Simulation summary

Q: What does GGA-PBEsol give for tetragonal Cu2LiP2 (space group I4/mmm)?
A: The logarithmically averaged phonon energy ħω_log is 18.4 meV and the product λ⟨ω²⟩ of EPC constant and mean square phonon frequency is 141 meV².

Task: estimate the GGA-PBEsol result for hexagonal AlB4Sc (space group P6/mmm).
Answer: logarithmically averaged phonon energy ħω_log 51.3 meV and product λ⟨ω²⟩ of EPC constant and mean square phonon frequency 1048 meV²

Task: estimate the GGA-PBEsol result for WReB (space group Fmmm).
Answer: logarithmically averaged phonon energy ħω_log 18.6 meV, London penetration depth λL in the clean limit 43 nm, ξ_clean 55 nm, relative spread of the superconducting gap Δk across the Fermi surface 24 % and product λ⟨ω²⟩ of EPC constant and mean square phonon frequency 505 meV²

Q: What does GGA-PBEsol give for tetragonal Hg2Rh (space group I4/mmm)?
A: The logarithmically averaged phonon energy ħω_log is 6.4 meV, the product λ⟨ω²⟩ of EPC constant and mean square phonon frequency is 23 meV² and the μ₀H_c(0 K) is 0 mT.

Task: estimate the GGA-PBEsol result for NaAl2Ge2 (space group P-3m1).
Answer: logarithmically averaged phonon energy ħω_log 10.0 meV, London penetration depth λL in the clean limit 64 nm, ξ_clean 475 nm, relative spread of the superconducting gap Δk across the Fermi surface 42 % and product λ⟨ω²⟩ of EPC constant and mean square phonon frequency 200 meV²

Q: What does GGA-PBEsol give for cubic KB6 (potassium hexaboride) (space group Pm-3m)?
A: The logarithmically averaged phonon energy ħω_log is 67.7 meV and the product λ⟨ω²⟩ of EPC constant and mean square phonon frequency is 1852 meV².

Task: estimate the GGA-PBEsol result for cubic Sc2TcZn (space group Fm-3m).
Answer: logarithmically averaged phonon energy ħω_log 16.4 meV, London penetration depth λL in the clean limit 49 nm, ξ_clean 455 nm, product λ⟨ω²⟩ of EPC constant and mean square phonon frequency 190 meV² and μ₀H_c(0 K) 12 mT

Task: estimate the GGA-PBEsol result for rhombohedral AlIr2Y (space group R-3m).
Answer: logarithmically averaged phonon energy ħω_log 11.5 meV, London penetration depth λL in the clean limit 80 nm, ξ_clean 353 nm, relative spread of the superconducting gap Δk across the Fermi surface 82 % and product λ⟨ω²⟩ of EPC constant and mean square phonon frequency 107 meV²

Q: What does GGA-PBEsol give for rhombohedral SbTl3 (space group R-3c)?
A: The logarithmically averaged phonon energy ħω_log is 4.5 meV, the London penetration depth λL in the clean limit is 55 nm, the ξ_clean is 182 nm, the relative spread of the superconducting gap Δk across the Fermi surface is 44 %, the product λ⟨ω²⟩ of EPC constant and mean square phonon frequency is 34 meV² and the μ₀H_c(0 K) is 23 mT.

Task: estimate the GGA-PBEsol result for B2 AlPd (space group Pm-3m).
Answer: logarithmically averaged phonon energy ħω_log 13.4 meV, London penetration depth λL in the clean limit 29 nm, ξ_clean 2026 nm and product λ⟨ω²⟩ of EPC constant and mean square phonon frequency 143 meV²

Q: What does GGA-PBEsol give for orthorhombic B4IrTc (space group Pmm2)?
A: The logarithmically averaged phonon energy ħω_log is 25.0 meV, the London penetration depth λL in the clean limit is 70 nm, the ξ_clean is 53 nm, the relative spread of the superconducting gap Δk across the Fermi surface is 55 % and the product λ⟨ω²⟩ of EPC constant and mean square phonon frequency is 1325 meV².

Task: estimate the GGA-PBEsol result for orthorhombic AlBe2Nb2 (space group Fdd2).
Answer: logarithmically averaged phonon energy ħω_log 23.7 meV, London penetration depth λL in the clean limit 74 nm, ξ_clean 504 nm and product λ⟨ω²⟩ of EPC constant and mean square phonon frequency 428 meV²

Q: What does r2SCAN meta-GGA give for tetragonal Al2TiZn (space group P4/mmm)?
A: The logarithmically averaged phonon energy ħω_log is 29.2 meV and the r2SCAN product λ⟨ω²⟩ of EPC constant and mean square phonon frequency is 156 meV².

Q: What does GGA-PBEsol give for tetragonal Ge3PdSr (space group I4mm)?
A: The logarithmically averaged phonon energy ħω_log is 13.4 meV, the London penetration depth λL in the clean limit is 46 nm, the ξ_clean is 1399 nm and the product λ⟨ω²⟩ of EPC constant and mean square phonon frequency is 116 meV².

Task: estimate the GGA-PBEsol result for rhombohedral AgAl2La (space group R-3m).
Answer: logarithmically averaged phonon energy ħω_log 12.1 meV, London penetration depth λL in the clean limit 68 nm, ξ_clean 218 nm, relative spread of the superconducting gap Δk across the Fermi surface 41 % and product λ⟨ω²⟩ of EPC constant and mean square phonon frequency 160 meV²

Task: estimate the GGA-PBEsol result for tetragonal AuBa4HgSb2 (space group P4/mmm).
Answer: logarithmically averaged phonon energy ħω_log 5.9 meV, London penetration depth λL in the clean limit 97 nm, ξ_clean 111 nm, relative spread of the superconducting gap Δk across the Fermi surface 36 % and product λ⟨ω²⟩ of EPC constant and mean square phonon frequency 40 meV²

Q: What does GGA-PBEsol give for tetragonal CdZr3 (space group P4/mmm)?
A: The logarithmically averaged phonon energy ħω_log is 13.2 meV, the London penetration depth λL in the clean limit is 58 nm, the ξ_clean is 207 nm, the relative spread of the superconducting gap Δk across the Fermi surface is 54 % and the product λ⟨ω²⟩ of EPC constant and mean square phonon frequency is 133 meV².

Q: What does GGA-PBEsol give for tetragonal CdMoTi2 (space group P4/mmm)?
A: The logarithmically averaged phonon energy ħω_log is 18.6 meV, the London penetration depth λL in the clean limit is 60 nm, the ξ_clean is 385 nm, the relative spread of the superconducting gap Δk across the Fermi surface is 105 %, the product λ⟨ω²⟩ of EPC constant and mean square phonon frequency is 217 meV² and the Jd (clean limit) is 7 MA/cm².

Q: What does GGA-PBEsol give for tetragonal Hg2Mg (space group I4/mmm)?
A: The logarithmically averaged phonon energy ħω_log is 5.5 meV, the London penetration depth λL in the clean limit is 35 nm, the ξ_clean is 3636 nm and the product λ⟨ω²⟩ of EPC constant and mean square phonon frequency is 43 meV².

Task: estimate the GGA-PBEsol result for tetragonal HgNb4 (space group I4/mmm).
Answer: logarithmically averaged phonon energy ħω_log 11.3 meV, London penetration depth λL in the clean limit 57 nm, ξ_clean 30 nm, relative spread of the superconducting gap Δk across the Fermi surface 52 %, product λ⟨ω²⟩ of EPC constant and mean square phonon frequency 256 meV² and Jd (clean limit) 102 MA/cm²

Task: estimate the GGA-PBEsol result for MoBeB (space group P-6m2).
Answer: logarithmically averaged phonon energy ħω_log 32.8 meV and product λ⟨ω²⟩ of EPC constant and mean square phonon frequency 542 meV²

Task: estimate the GGA-PBEsol result for ScNi2In (space group Fm-3m).
Answer: logarithmically averaged phonon energy ħω_log 13.4 meV and product λ⟨ω²⟩ of EPC constant and mean square phonon frequency 81 meV²

Q: What does GGA-PBEsol give for cubic AuBe2Cu (space group Fm-3m)?
A: The logarithmically averaged phonon energy ħω_log is 17.0 meV, the London penetration depth λL in the clean limit is 26 nm, the ξ_clean is 1281 nm and the product λ⟨ω²⟩ of EPC constant and mean square phonon frequency is 418 meV².

Task: estimate the GGA-PBEsol result for orthorhombic BiHgPb2Pd2 (space group Fmm2).
Answer: logarithmically averaged phonon energy ħω_log 7.4 meV, London penetration depth λL in the clean limit 49 nm, ξ_clean 1456 nm and product λ⟨ω²⟩ of EPC constant and mean square phonon frequency 37 meV²